Simulation summary

compound	system	functional	remark	result
reaction MoH2(Cp)* → MoH(Cp)* + H* on Mo(321)	-	RPBE//rev-vdW-DF2	this method puts whole depositions too far uphill	reaction energy at infinite separation of the adsorbed species -0.21 eV
gas-phase dissociative electron attachment e⁻ + Co(allyl) → Co⁻ + allyl	-	r²SCAN-D4//ωB97X-D3(BJ)	not checked against measurements	thermodynamic energy threshold E_thr at 0 K 0.91 eV
a free-standing (001) film of 6 cation layers cut from polar orthorhombic (Pca21) ZrO2	polar axis c, with 1 NH3 taken up on each face per 27 Å² cell, faces named by its polarization as cut	r²SCAN on r²SCAN+rVV10 geometries	not checked against measurements; the film left that phase as it relaxed, and what it became depends on the search	slab energy in excess of the bulk crystal and free NH3 at 0 K, divided by the total area of both surfaces 0.886 J/m2; energy with respect to the bulk monoclinic (P21/c) phase and isolated NH3 at 0 K 295.9 meV per cation
palladium cluster (n = 2) on a monolayer WSe2 support	lowest-energy structure found, unreacted with the surface	HSE06+D3(BJ)//r²SCAN+rVV10	the same calculation in r2SCAN+rVV10 missed its lab check	binding energy per atom relative to isolated adatoms (positive = bound) 0.03 eV; single-atom removal energy, referenced to an isolated adatom on the surface 0.07 eV; average binding energy per atom of the supported cluster, free-atom reference (positive = bound) 2.08 eV